Formula & Symmetry & Theory & Remark & Harmonic average of the effective mass of holes over crystal directions [m_0] \\
\hline
PbHgSSe & No. 156 & PBE & doubtful: the gap is so narrow that the bands may be inverted & 0.744 \\